Computed values

Within r2SCAN with HSE06 band edges, a Zr<sub>Al</sub> center in Al<sub>7</sub>BN<sub>8</sub> (Cm) (an ordered alloy, on the 4b site with 4 N neighbours at a mean 1.90 Å) (remark: this method missed its lab check on levels) is found to have a zero phonon line (hole capture at charge 0) of 3.75 eV, a relaxation energy (hole capture at charge 0) of 0.92 eV, a mean phonon energy (hole capture at charge 0) of 85 meV, a lower bound on the Huang Rhys factor (hole capture at charge 0) of 10.9, a classical barrier to nonradiative capture (hole capture at charge 0) of 2.18 eV and an emission width at 300 K (hole capture at charge 0) of 0.68 eV.

the reaction [Ni(H<sub>2</sub>O)<sub>6</sub>]²⁺ + S<sub>2</sub>O<sub>3</sub>²⁻ ⇌ [Ni(S<sub>2</sub>O<sub>3</sub>)(H<sub>2</sub>O)<sub>5</sub>] + H<sub>2</sub>O in aqueous solution (ligand, in any protonation state: thiosulfate) was studied in r2SCAN-D4/SMD//B3LYP-D4 with no outer waters (remark: the same calculation in ωB97M-V/SMD missed its lab check; the method's mean absolute error on like measurements is 8.8 log units), where its log10 of the binding constant at 25 °C equals 14.0.

Within PBEsol (partly with r2SCAN force constants) + T-matrix and Boltzmann transport, a Na<sub>C</sub> center in 4H-silicon carbide (4H polytype, hexagonal (h) C site, charge +3, Na relaxed off the site, like an interstitial beside a vacancy, no free-carrier scattering, averaged over directions) (remark: the same calculation in r2SCAN missed its lab check on dopants that give free carriers; the defect's scattering is probably a little low; rough, as it's largely extrapolated to long waves; from a small supercell, whose images affect the defect strongly; rough, as a distortion around the defect is nearly unstable) is found to have a lattice thermal conductivity at 300 K (1e21 defects/cm³) of 42.4 W/(m K).

Within r2SCAN with half a core hole, an O atom (neighbours Ga at 1.80 Å (which has 4 O), Zn at 2.06 Å (5 O), In at 2.09 Å (6 O)) in amorphous InGaZnO_x (In/Ga/Zn molar ratio 2/2/1) (defect-free, quenched sample 4, 1 eV broadening, energy scale calibrated to ZnO's measured peak) (remark: such values missed their lab check; a learned potential made the glass) is found to have an onset of the O K-edge absorption (where the cross-section reaches 0.25 Mb) of 531.72 eV, a centroid of the O K-edge absorption (over 528 to 548 eV) of 539.06 eV, a peak energy of the O K-edge absorption (1st of 3 peaks) of 534.1 eV, a peak energy of the O K-edge absorption (2nd of 3 peaks) of 539.6 eV and a peak energy of the O K-edge absorption (3rd of 3 peaks) of 544.3 eV.

Within optB88-vdW//rev-vdW-DF2, cyclic surface species [CH<sub>2</sub>CH<sub>2</sub>CH<sub>2</sub>CH<sub>2</sub>CH<sub>2</sub>CH] on the Si termination of Mo<sub>3</sub>Si(110) (remark: the same calculation in rev-vdW-DF2 missed its lab check) is found to have a formation energy (against CH4(g) and H2(g)) of 3.53 eV.

self-trapped holes (a peroxide at charge +2) in amorphous In-Ga-Zn oxide (In:Ga:Zn = 4:1:1) (on atoms within a few Å of an O site at the top of the valence band, originally bonded to Zn at 1.98 Å, In at 2.05 Å, In at 2.13 Å) was studied in r2SCAN (remark: a learned potential made the glass; not checked against measurements, and a related check on crystals missed; one site in one model), where its transition level below conduction band (+2/0) equals 1.10 eV and its transition level above valence band (+2/0) equals 0.12 eV.

A Ga atom (bonded to 4 O; 2.52 Å from the defect) at an O vacancy (charge +2; the missing O was bonded to 1 Ga and 2 Zn; nearest metals Zn at 2.2 Å, Zn at 2.4 Å, Ga at 2.5 Å, Ga at 2.7 Å and Ga at 2.7 Å) in melt-quenched amorphous InGaZnO<sub>4</sub> (quench rate 270 K/ps) was studied in HSE06 on r2SCAN geometries (remark: such values missed their lab check; a learned potential made the glass; includes a lasting rearrangement of the glass), where its quadrupole coupling C_Q of ⁷¹Ga equals 27.3 MHz.

Within r2SCAN+rVV10, the reaction Ti-O + HF → Ti-F + H-O of one molecule with one Ti-O bond in glassy TiO<sub>2</sub> (at one 1.92 Å bond picked as typical, with the attacked Ti bonded to 6 O, and the leaving O to 3 Ti at angles of 97° and 155° to the bond, in the product) (remark: a learned potential made the glass; the molecule splits at another bond first; the attacked bond doesn't fully break) is found to have a distance from the attacked Ti to the leaving O of 2.06 Å, a distance from the attacked Ti to the molecule's F of 1.86 Å, a distance from the molecule's F to the transferred H of 3.16 Å and a distance from the leaving O to the transferred H of 0.98 Å.